DFT results

Q: What does derived from AMSET without the carriers' screening of phonons (r2SCAN's bands fitted to HSE06's, with spin-orbit coupling), and from the phonons' Boltzmann equation (r2SCAN+rVV10) give for lithium gallium selenide (LiGaSe2) (space group Pna2_1)?
A: The maximum p-type thermoelectric figure of merit at 600 K (κL scaled from 300 K) is 0.076.